r2SCAN predicts that rhombohedral CaBiO<sub>3</sub> (R-3) has a formation enthalpy of -2.00 eV per atom.